DFT results

| formula | space group | case | functional | remark | substitution energy [eV] |
|---|---|---|---|---|---|
| In$_{2}$Ga$_{4}$As$_{5}$Sb | #5 | Te at the As position (Te$_{\mathrm{As}}$) (site 1 of 3), 1-in-10 replacement | MS-B86bl | doubtful: it includes the strain energy of another functional's geometry | 0.49 |
| AgInSTe | #24 | Al at the In position (Al$_{\mathrm{In}}$), 1-in-8 replacement | MACE-MPA-0 (machine-learned potential) | - | -0.67 |
| tetragonal CsZn₄P₃ | P4/mmm | Ba substituting for Cs, sublattice concentration 1/4 | vdW-DF3-opt1 | doubtful: it includes the strain energy of another functional's geometry | -0.82 |
| Ca$_{2}$MgSe$_{3}$ | #71 | S at the Se position (S$_{\mathrm{Se}}$) (site 2 of 2), 1-in-15 replacement | PBEsol | - | -0.31 |